{"compound": "H/Ge(111)", "system": "neutral B atom on Ge's site, surface cell area 1.25 nm²", "method": "RPBE//r²SCAN+rVV10", "remark": "r2SCAN+rVV10 missed its lab check", "segregation energy from the eighth atomic layer to the top atomic layer (negative if favourable) [eV]": -0.46, "segregation energy from the eighth atomic layer to the second atomic layer (negative if favourable) [eV]": -0.14, "segregation energy from the eighth atomic layer to the third atomic layer (negative if favourable) [eV]": -0.07, "segregation energy from the eighth atomic layer to the fourth atomic layer (negative if favourable) [eV]": -0.01, "segregation energy from the eighth atomic layer to the top atomic layer, with that site's H gone to the gas as ½ H2 (negative if favourable) [eV]": 0.60}
{"compound": "H-covered Si(111)", "system": "neutral Ge atom on Si's site, 1.15 nm² cell", "method": "HSE06-D3(BJ)//r²SCAN+rVV10", "remark": "r2SCAN+rVV10 missed its lab check", "segregation energy from the eighth atomic layer to the top atomic layer (negative if favourable) [eV]": 0.12, "segregation energy from the eighth atomic layer to the second atomic layer (negative if favourable) [eV]": 0.01, "segregation energy from the eighth atomic layer to the third atomic layer (negative if favourable) [eV]": 0.00, "segregation energy from the eighth atomic layer to the fourth atomic layer (negative if favourable) [eV]": 0.00}
{"compound": "H/Si(111)", "system": "neutral Sn atom on Si's site, surface cell area 1.15 nm²", "method": "RPBE//r²SCAN+rVV10", "remark": "r2SCAN+rVV10 missed its lab check", "segregation energy from the eighth atomic layer to the top atomic layer (negative if favourable) [eV]": 0.09, "segregation energy from the eighth atomic layer to the second atomic layer (negative if favourable) [eV]": -0.04, "segregation energy from the eighth atomic layer to the third atomic layer (negative if favourable) [eV]": -0.09, "segregation energy from the eighth atomic layer to the fourth atomic layer (negative if favourable) [eV]": -0.02}
{"compound": "H-covered Si(111)", "system": "neutral Sb atom on Si's site, 1.15 nm² cell", "method": "RPBE//r²SCAN+rVV10", "remark": "r2SCAN+rVV10 missed its lab check", "segregation energy from the eighth atomic layer to the top atomic layer (negative if favourable) [eV]": 0.45, "segregation energy from the eighth atomic layer to the second atomic layer (negative if favourable) [eV]": 0.12, "segregation energy from the eighth atomic layer to the third atomic layer (negative if favourable) [eV]": 0.03, "segregation energy from the eighth atomic layer to the fourth atomic layer (negative if favourable) [eV]": 0.02, "segregation energy from the eighth atomic layer to the top atomic layer, with that site's H gone to the gas as ½ H2 (negative if favourable) [eV]": -1.13}
{"compound": "H-covered Si(111)", "system": "neutral In atom on Si's site, 1.15 nm² cell", "method": "rev-vdW-DF2//r²SCAN+rVV10", "remark": "r2SCAN+rVV10 missed its lab check", "segregation energy from the eighth atomic layer to the top atomic layer (negative if favourable) [eV]": 0.01, "segregation energy from the eighth atomic layer to the second atomic layer (negative if favourable) [eV]": -0.04, "segregation energy from the eighth atomic layer to the third atomic layer (negative if favourable) [eV]": -0.16, "segregation energy from the eighth atomic layer to the fourth atomic layer (negative if favourable) [eV]": -0.03, "segregation energy from the eighth atomic layer to the top atomic layer, with that site's H gone to the gas as ½ H2 (negative if favourable) [eV]": -0.04}
{"compound": "H/Ge(111)", "system": "neutral Sn atom on Ge's site, surface cell area 1.25 nm²", "method": "r²SCAN+rVV10", "remark": "this method missed its lab check", "segregation energy from the eighth atomic layer to the top atomic layer (negative if favourable) [eV]": 0.08, "segregation energy from the eighth atomic layer to the second atomic layer (negative if favourable) [eV]": -0.03, "segregation energy from the eighth atomic layer to the third atomic layer (negative if favourable) [eV]": -0.04, "segregation energy from the eighth atomic layer to the fourth atomic layer (negative if favourable) [eV]": -0.01}
{"compound": "H-covered Si(111)", "system": "neutral Al atom on Si's site, 1.15 nm² cell", "method": "RPBE//r²SCAN+rVV10", "remark": "r2SCAN+rVV10 missed its lab check", "segregation energy from the eighth atomic layer to the top atomic layer (negative if favourable) [eV]": 0.12, "segregation energy from the eighth atomic layer to the second atomic layer (negative if favourable) [eV]": 0.11, "segregation energy from the eighth atomic layer to the third atomic layer (negative if favourable) [eV]": -0.04, "segregation energy from the eighth atomic layer to the fourth atomic layer (negative if favourable) [eV]": 0.00, "segregation energy from the eighth atomic layer to the top atomic layer, with that site's H gone to the gas as ½ H2 (negative if favourable) [eV]": 0.16}
{"compound": "H/Si(111)", "system": "neutral Bi atom on Si's site, surface cell area 1.15 nm²", "method": "r²SCAN+rVV10", "remark": "this method missed its lab check", "segregation energy from the eighth atomic layer to the top atomic layer (negative if favourable) [eV]": 0.53, "segregation energy from the eighth atomic layer to the second atomic layer (negative if favourable) [eV]": 0.10, "segregation energy from the eighth atomic layer to the third atomic layer (negative if favourable) [eV]": -0.01, "segregation energy from the eighth atomic layer to the fourth atomic layer (negative if favourable) [eV]": 0.00, "segregation energy from the eighth atomic layer to the top atomic layer, with that site's H gone to the gas as ½ H2 (negative if favourable) [eV]": -1.37}